Computed values

SiS₂, nanosheet, parallel-stacked bilayer with S directly above non-interfacial S | r2SCAN+D4 | CBM depth below vacuum 4.96 eV
CrSCl, sheet, two layers, turned 180°, Cl over Cl | rVV10 (remark: doubtful) | CBM depth below vacuum 5.44 eV